Computed values

Compound	Space group	Method	Basal-plane resistivity scaling figure of merit (ρ_0λ) [10⁻¹⁶ Ω m²]	(ρλ)_c [10⁻¹⁶ Ω m²]
RuAgCu2	No. 156	DFT-PBEsol	5.762	12.39